Simulation summary

Task: estimate the PET-MAD-S 1.6+D3(BJ) (machine-learned potential) result for Na3LuF6 (space group R3).
Answer: volume per atom 14 A^3/atom

Task: estimate the GGA-PBEsol result for LaScRh (space group P4/nmm).
Answer: volume per atom 23 A^3/atom